Simulation summary

Ca2CrSbO6 (space group C2/m, No. 12) | r2SCAN | mean electron mass: 1.04 m_e
NaMg2InSe3S (space group Cm, No. 8) | PBEsol | mean electron mass: 0.21 m_e
Ga5N3O3 (space group Pmm2, No. 25) | r²SCAN+D3(BJ) | mean electron mass: 0.24 m_e
Pb2TiSnO6 (space group P4mm, No. 99) | PBEsol (remark: doubtful) | mean electron mass: 0.77 m_e